First-principles data

MACE-MPA-0 (machine-learned potential) predicts that silver at the ruthenium position (Ag_Ru) (next to 6 Sc and 2 Sn) in Sc2Ru3Sn (P-3m1) (1 out of 18) has a ΔE_sub of 0.38 eV.
mBEEF gives Sm2O2S (samarium oxysulfide) (P-3m1) an electronic density of states near the Fermi level (within about 0.2 eV) of 0.670 states/eV per atom, a spin polarisation in the vicinity of the Fermi level of 100 % and a largest atomic spin magnetic moment of 5.027 μB.
PBEsol gives a neutral magnesium vacancy defect (Vac_Mg) in CsRbMgSn (Amm2) (supercell of 32 atoms) a theoretical HOMO-LUMO energy gap ΔEHL of 0.000 eV.
r2SCAN+rVV10 gives WVO4 (Pmn2_1) an electronic density of states near the Fermi level (within about 0.4 eV) of 0.312 states/eV per atom, a spin polarisation in the vicinity of the Fermi level of 44.32 % and a largest atomic spin magnetic moment of 1.712 μB.